Formula, Space group, System, Method, Remark, Result
Ga5P4Sb, #8, -, MACE-MPA-0 (machine-learned potential), -, V/N 22.5 Å^3/atom
Pt3S3Te2Se, -, sheet, DFT (PBE), doubtful: the cell and its end members may not have kept one structure, mixing enthalpy ΔH_mix with respect to PtSSe and PtSTe in the same 2D structure -0.953 meV per atom
PdSeS (010) surface, #14, 11.5 Å thick layer, DFT (PBEsol), -, work function Φ 4.77 eV
ScVMnCo, #99, -, DFT (PBEsol), -, cell length a 2.924 Å; unit-cell edge length c 6.054 Å; mass per unit volume 6.729 g/cm^3; mean nearest-neighbor separation 2.494 Å; shortest interatomic distance d_min 2.408 Å
Si3GeSn2 (100) surface, #44, "6.2 Å slab, dangling bonds saturated with H", DFT (PBE), -, surface energy referenced to the bulk and molecular H2 0.230 J/m^2
β-Y2Si2O7 (110) surface, -, 16.1 Å thick layer, HSE03, -, theoretical bandgap energy 5.61 eV
cubic SrF2, -, -, HSE06 hybrid DFT, -, theoretical largest Eg near the Fermi energy 8.996 eV; theoretical energy of the lowest unoccupied state relative to the highest occupied state 8.996 eV
CoNi3Si8, #47, "Fe dopant on a Ni site (site 1 of 2), 1 in every 6 substituted", DFT-LDA, doubtful: it includes the strain energy of another functional's geometry, energy of substitution -0.46 eV
CdMnTe2 (10-10) surface, #164, 7.3 Å thick layer, DFT (PBEsol), not the ground state, density of states within about 0.2 eV of the Fermi energy 0.340 states/eV per atom; near-EF spin polarization -14.56 %; largest local magnetic moment (spin contribution) 4.311 μB
ScGeBiTe4, -, sheet, HSE03, -, theoretical largest Eg near the Fermi energy 1.142 eV; theoretical energy of the lowest unoccupied state relative to the highest occupied state 1.142 eV
Zn3S2Se (11-20) surface, #160, 3.9 Å thick layer, DFT-LDA, doubtful: it includes the strain energy of another functional's geometry, specific surface energy 0.58 J/m^2
RhCo, #12, -, SevenNet-0 (machine-learned potential), -, enthalpy of formation 0.02 eV per atom
Ru2PAs (010) surface, #26, 13.0 Å thick layer, vdW-DF-cx, -, density of states within about 0.2 eV of the Fermi energy 0.510 states/eV per atom
BiInS3, -, "Sn substituting for In in a sheet, 1 in 7", HSE06@PBE, doubtful, valence band maximum below the vacuum level 5.52 eV
Cr2Te3, #148, "neutral Te self-interstitial, Te-rich environment, 30 atoms per supercell", MACE-MPA-0 (machine-learned potential), -, formation energy 2.13 eV
CoGa, -, "(110) film, approximately 12 Å thick", r2SCAN meta-GGA, -, work function Φ 4.91 eV